Formula	Space group	Theory	Result
CuLa2S4	P2_1/m, #11	hybrid DFT (HSE06)	calculated band gap 0.00 eV
BaCe2CuSe5	I4/mcm	r²SCAN+rVV10	valence-band separation E_v1 − E_v2 within the VBM spin channel 0.00 eV
Ga2Hf	Cmmm, #65	DFT (r2SCAN)	mean ε2 over 800–2500 nm (interband only, no Drude term) 33
SmIr3B2	P6/mmm	DFT (r2SCAN)	unscreened plasma energy of the conduction electrons 4.35 eV; smallest principal value of unscreened ħω_p 3.43 eV; lowest plasmon energy 19.53 eV; solar absorptance of an opaque sample 44 %; visible light transmittance of a 10 nm film 21 %; width of the photon-energy range with hyperbolic dispersion 0.00 eV
Ba2CuRh2	Immm, #71	DFT (r2SCAN)	Ba-site V_zz -7.90 ×10²¹ V/m²; (V_xx − V_yy)/V_zz at the Ba site 0.44; modulus of the barium nuclear quadrupole coupling e²Qq/h 45.1 MHz; Ba NQR frequency ν_NQR (highest line) 23.2 MHz; Rh-site V_zz -5.46 ×10²¹ V/m²; (V_xx − V_yy)/V_zz at the Rh site 0.18
Ca2PdAlO6	P21/c	DFT (r2SCAN)	DOS at E_F 0.54 per eV per atom
Ca2AgScSe4	P2/m	hybrid DFT (HSE06)	calculated minimum direct energy gap 1.78 eV; calculated band gap including spin-orbit coupling 1.29 eV
Ag2AuRbS2	C2/m, #12	r²SCAN+rVV10	Pugh's ratio B/G 1.92; longitudinal wave velocity 2.34 km/s; shear-wave speed c_s 1.29 km/s; v_m 1.44 km/s; θ_D 144 K; minimum lattice thermal conductivity κ_min 0.31 W/m·K